Formula; Case; Method; Remark; Built-in voltage (top electron barrier minus bottom, at zero displacement field) [V]
(0001)-oriented wurtzite Al0.67Sc0.33N between shorted (110)-oriented molybdenum electrodes; 8 cation planes thick, ordered alloy with zigzag chains of the rarer cation, bcc Mo strained to fit the film, abrupt single-domain model, with Nb in place of the metal of the electrode's first plane at its top interface; TASK on r2SCAN+rVV10 geometries; "not checked against measurements; such voltages were far off in lab checks, mostly with the wrong sign"; -0.26
polar Pca2_1 Hf0.5Zr0.5O2(001) slab between the Ti faces of two TiN(111) electrodes shorted together; 8 cation planes thick, ordered alloy, rock-salt TiN strained to fit the film, abrupt single-domain model, polarization counted from cubic fluorite, with Ta in place of all the outermost cations and 1/2 O added for each outermost cation at its top interface; PBEsol on r2SCAN+rVV10 geometries; "not checked against measurements; such voltages were far off in lab checks, mostly with the wrong sign"; 0.58
zero-bias MIM junction of FE HfO2(001) (Pca2_1) with W(110) on both sides; 8 cation planes thick, bcc W strained to fit the film, abrupt single-domain model, polarization counted from cubic fluorite, with 1/2 O removed and 1/2 N added for each outermost cation at its top interface; TASK on r2SCAN+rVV10 geometries; "not checked against measurements; such voltages were far off in lab checks, mostly with the wrong sign"; -0.48
shorted MFM stack of RuAl(110)/o-Hf0.5Zr0.5O2(001) (Pca21)/RuAl(110); 8 cation planes thick, ordered alloy, CsCl-type RuAl strained to fit the film, abrupt single-domain model, polarization counted from cubic fluorite, with 1/2 O removed and 1/2 N added for each outermost cation at its top interface; TASK on r2SCAN+rVV10 geometries; "not checked against measurements; such voltages were far off in lab checks, mostly with the wrong sign"; 0.02
metal–ferroelectric–metal stack (P4mm PbTiO3 (001) film, NiAl (001) electrodes with Ni termination, short-circuited); 16 cation planes thick, ending in TiO2 below and PbO above, CsCl-type NiAl strained to fit the film, abrupt single-domain model; PBEsol on r2SCAN+rVV10 geometries; "not checked against measurements; carriers spilled into the film in r2SCAN+rVV10, so barriers and fields reflect a pinned band edge, not the interface; such voltages were far off in lab checks, mostly with the wrong sign"; 0.49
zero-bias MIM junction of FE Hf0.5Zr0.5O2(001) (Pca2_1) with W(110) on both sides; 8 cation planes thick, ordered alloy, bcc W strained to fit the film, abrupt single-domain model, polarization counted from cubic fluorite, with Nb in place of all the outermost cations and 1/2 O added for each outermost cation at its top interface; LDA on r2SCAN+rVV10 geometries; "not checked against measurements; such voltages were far off in lab checks, mostly with the wrong sign"; -0.05
a shorted capacitor of polar (Pca21) ZrO2 (001) between W(110) electrodes; 8 cation planes thick, bcc W strained to fit the film, abrupt single-domain model, polarization counted from cubic fluorite, with 1 O removed for each outermost cation at its top interface; PBEsol on r2SCAN+rVV10 geometries; "not checked against measurements; such voltages were far off in lab checks, mostly with the wrong sign"; -0.70
zero-bias MIM junction of FE HfO2(111) (Pca2_1) with Ru(0001) on both sides; 6 cation planes thick, hcp Ru strained to fit the film, abrupt single-domain model, polarization counted from cubic fluorite, with 1/2 O removed and 1/2 N added for each outermost cation at its top interface; RPBE on r2SCAN+rVV10 geometries; "not checked against measurements; such voltages were far off in lab checks, mostly with the wrong sign"; -0.19
(0001)-oriented wurtzite AlN between shorted (111)-oriented platinum electrodes; 8 cation planes thick, fcc Pt strained to fit the film, abrupt single-domain model, with 2/3 N added for each outermost cation at its top interface; PBEsol on r2SCAN+rVV10 geometries; "not checked against measurements; an electrode reconstructed; such voltages were far off in lab checks, mostly with the wrong sign"; 0.05
Pca2_1 Hf0.5Zr0.5O2(111) ferroelectric capacitor with Rh(111) electrodes under short-circuit boundary conditions; 6 cation planes thick, ordered alloy, fcc Rh strained to fit the film, abrupt single-domain model, polarization counted from cubic fluorite, with 1/2 N added for each outermost cation at its top interface; r2SCAN+rVV10; "not checked against measurements; such voltages were far off in lab checks, mostly with the wrong sign"; 0.38
zero-bias MIM junction of FE HfO2(001) (Pca2_1) with Mo(110) on both sides; 8 cation planes thick, bcc Mo strained to fit the film, abrupt single-domain model, polarization counted from cubic fluorite, with 1/2 O added for each outermost cation at its top interface; LDA on r2SCAN+rVV10 geometries; "not checked against measurements; such voltages were far off in lab checks, mostly with the wrong sign"; -0.34
zero-bias MIM junction of FE ZrO2(111) (Pca2_1) with Ru(0001) on both sides; 6 cation planes thick, hcp Ru strained to fit the film, abrupt single-domain model, polarization counted from cubic fluorite, with 1 O added for each outermost cation at its top interface; LDA on r2SCAN+rVV10 geometries; "not checked against measurements; such voltages were far off in lab checks, mostly with the wrong sign"; 0.45
polar Pca2_1 Hf0.5Zr0.5O2(001) slab between the O faces of two IrO2(100) electrodes shorted together; 8 cation planes thick, ordered alloy, rutile IrO2 strained to fit the film, abrupt single-domain model, polarization counted from cubic fluorite, with 1 O added for each outermost cation at its top interface; TASK on r2SCAN+rVV10 geometries; "not checked against measurements; carriers spilled into the film in r2SCAN+rVV10, so barriers and fields reflect a pinned band edge, not the interface; such voltages were far off in lab checks, mostly with the wrong sign"; 2.02
a shorted capacitor of tetragonal (P4mm) PbZr0.5Ti0.5O3 (001) between Rh(001) electrodes; 16 cation planes thick, ending in (Zr,Ti)O2 below and PbO above, ordered alloy, fcc Rh strained to fit the film, single domain; RPBE on r2SCAN+rVV10 geometries; "not checked against measurements; the electrode is strained by up to 6.0%; an interface reacted; such voltages were far off in lab checks, mostly with the wrong sign"; 0.10
a shorted capacitor of polar (Pca21) ZrO2 (001) between Mo(110) electrodes; 8 cation planes thick, bcc Mo strained to fit the film, abrupt single-domain model, polarization counted from cubic fluorite, with 1/2 O removed for each outermost cation at its top interface; TASK on r2SCAN+rVV10 geometries; "not checked against measurements; such voltages were far off in lab checks, mostly with the wrong sign"; -0.25
shorted thin-film capacitor of wurtzite-structured AlN(0001) with Ti-terminated TiN(111) as top and bottom electrodes; 8 cation planes thick, rock-salt TiN strained to fit the film, abrupt single-domain model, with 1/3 N added for each outermost cation at its top interface; RPBE on r2SCAN+rVV10 geometries; "not checked against measurements; such voltages were far off in lab checks, mostly with the wrong sign"; 0.62